Calculated properties

Within r²SCAN+rVV10, the (010) surface of Ba2ZnAs2 (Ibam) (ending in Ba over As) is found to have a mean tensile surface stress (τ_11 + τ_22)/2 of 0.7 N/m. Within r2SCAN, the (10-14) surface of NbTiC2 (R-3m) (terminated by NbTiC2 over NbTiC2) is found to have a mean tensile surface stress (τ_11 + τ_22)/2 of 3.9 N/m. The (100) surface of SnPd5P (P4/mmm) (terminated by half a layer of Pd2Sn over Pd3P) was studied in r2SCAN, where its mean tensile surface stress (τ_11 + τ_22)/2 equals 1.3 N/m. The (100) surface of Ga2Mn2Ge (C2/m) (terminated by half a layer of Ge over MnGa) was studied in r2SCAN, where its mean tensile surface stress (τ_11 + τ_22)/2 equals -0.5 N/m.